1. YIrAl4Si2 in P4/mmm, point defect Ag_{Ir}, 1 out of 4: MS-PBEl (remark: doubtful: it includes the strain energy of another functional's geometry) substitution energy 3.04 eV
2. ordered In0.4Al0.6As0.4Sb0.6 in Cm, point defect Sn_{As} (next to 1 Al and 3 In), 1 out of 6: DFT-HSE06 (remark: doubtful: it includes the strain energy of another functional's geometry) substitution energy 1.93 eV
3. Ge4Si3 in Cm, point defect In_{Ge} (site 6 of 8), 1 out of 24: DFT-HSE06 (remark: doubtful: it includes the strain energy of another functional's geometry) substitution energy 1.21 eV
4. Mg4NiZn in Fmmm, Ga substituting for Zn, 1 in 4: r2SCAN+SOC (remark: doubtful: it includes the strain energy of another functional's geometry) substitution energy -0.27 eV
5. Si6C5Ge in Pm, B substituting for C (site 3 of 5), 1 in 10: DFT (LDA) (remark: doubtful: it includes the strain energy of another functional's geometry) substitution energy 0.29 eV
6. Ag2ZnSiS4 in Pmn21, B substituting for Si, 1 in 4: DFT-HSE06 substitution energy 2.28 eV
7. TiAgZn6 in P4/mmm, point defect Sc_{Ti}, 1 out of 4: DFT-r2SCAN substitution energy -0.38 eV
8. ordered In0.25Al0.75N in P21, point defect Si_{N} (site 1 of 4), 1 out of 16: DFT-HSE06 substitution energy 6.87 eV
9. KBe2BO3F2 in R32, point defect Ba_{K}, 1 out of 4: DFT (LDA) (remark: doubtful: it includes the strain energy of another functional's geometry) substitution energy 0.78 eV
10. α-cadmium diphosphide, point defect B_{P} (site 2 of 2), 1 out of 16: DFT-HSE06 substitution energy 2.12 eV
11. HgAl2Po4 in I-4, point defect Te_{Po}, 1 out of 20: DFT (LDA) (remark: doubtful: it includes the strain energy of another functional's geometry) substitution energy -0.33 eV
12. ordered In0.5Ga0.25Al0.25P in Amm2, point defect Si_{P} (next to 2 Ga and 2 In), 1 out of 24: DFT-PBEsol substitution energy 1.72 eV